Simulation summary

According to phonons at Γ and the response to a field (r2SCAN), BaSrAuSb in P4/nmm (temperature: 300, bands: hse06, carriers: holes, doping: 19) has a static relative permittivity supplied to AMSET of 27.6 and an effective energy of the polar optical phonons of 15 meV.

At the phonons at Γ and the response to a field (r2SCAN) level, ZnAl2SnSb4 in I-42m (temperature: 600, bands: hse06, carriers: holes, doping: 19) shows a static relative permittivity supplied to AMSET of 14.3 and an effective energy of the polar optical phonons of 29 meV.